Calculated properties

compound; system; theory; remark; result
MoO2Cl2 adsorbed on Mo(321) precovered with 10.8 O per nm²; 1.11 nm² cell; r2SCAN+rVV10//rev-vdW-DF2; "the same calculation in rev-vdW-DF2 missed its lab check on clean surfaces; the layer rearranges into a higher form than its reference, and a lower one may exist; an adsorbed state may be short-lived"; adsorption energy ΔE_ads (exothermic negative) -3.09 eV
GeCl₄/Ir(111), clean surface; undissociated, 0.98 molecules/nm²; r2SCAN+rVV10; "this method missed its lab check; partly dissociated, with a bond stretched by over 18%; at best metastable, as a reacted form is lower in r2SCAN+rVV10"; adsorbate binding energy Eb (more negative = stronger binding) -2.35 eV